{"compound": "monoclinic cesium rubidium chromium selenide (Cs₂RbCr₃Se₆)", "space_group": "Cm", "method": "DFT-HSE06", "theoretical density [g/cc]": 5.240, "⟨dNN⟩ [Å]": 2.803, "lattice parameter along the a axis [Å]": 6.712, "b [Å]": 11.62, "lattice constant c [Å]": 8.278, "conventional unit-cell parameter β [deg]": 105.7}
{"compound": "monoclinic Ta₄NbV₂ intermetallic", "space_group": "P2₁/m", "method": "DFT-PBEsol", "theoretical density [g/cc]": 13.36, "⟨dNN⟩ [Å]": 2.701, "lattice parameter along the a axis [Å]": 6.951, "b [Å]": 4.522, "lattice constant c [Å]": 7.844, "conventional unit-cell parameter β [deg]": 112.1}
{"compound": "Zr3Hf2TiGeSi2", "space_group": "Amm2", "method": "DFT-r2SCAN", "theoretical density [g/cc]": 7.882, "⟨dNN⟩ [Å]": 2.718, "lattice parameter along the a axis [Å]": 3.739, "b [Å]": 12.61, "lattice constant c [Å]": 7.216, "average distance from Ti to its 12 nearest neighbors [Å]": 2.982}
{"compound": "rhombohedral Hf₃ScZn₂Al₆ intermetallic", "space_group": "R3m", "method": "DFT-r2SCAN", "theoretical density [g/cc]": 7.146, "⟨dNN⟩ [Å]": 2.744, "lattice parameter along the a axis [Å]": 5.270, "lattice constant c [Å]": 25.31, "average distance from Sc to its 16 nearest neighbors [Å]": 3.111, "average distance from Hf to its 16 nearest neighbors [Å]": 3.101}
{"compound": "ScZrTiNbC4", "space_group": "Imma", "method": "DFT-r2SCAN", "theoretical density [g/cc]": 5.771, "⟨dNN⟩ [Å]": 2.260, "lattice parameter along the a axis [Å]": 6.434, "b [Å]": 9.048, "lattice constant c [Å]": 6.426, "average distance from Zr to its 6 nearest neighbors [Å]": 2.270}
{"compound": "tetragonal Ca₄AgAuCu₈As₆", "space_group": "I4̄2m", "method": "DFT-r2SCAN", "theoretical density [g/cc]": 6.673, "⟨dNN⟩ [Å]": 2.560, "lattice parameter along the a axis [Å]": 5.834, "lattice constant c [Å]": 20.81, "average distance from Ag to its 4 nearest neighbors [Å]": 2.538, "average distance from Au to its 4 nearest neighbors [Å]": 2.536}
{"compound": "monoclinic AuAlSeS", "space_group": "Cm", "method": "DFT-HSE06", "theoretical density [g/cc]": 6.574, "⟨dNN⟩ [Å]": 2.357, "lattice parameter along the a axis [Å]": 6.330, "b [Å]": 10.96, "lattice constant c [Å]": 7.615, "conventional unit-cell parameter β [deg]": 106.1}
{"compound": "ThZrTiO6", "space_group": "Cm", "method": "DFT-r2SCAN", "theoretical density [g/cc]": 6.235, "⟨dNN⟩ [Å]": 1.999, "lattice parameter along the a axis [Å]": 10.28, "b [Å]": 3.899, "lattice constant c [Å]": 7.147, "conventional unit-cell parameter β [deg]": 119.7}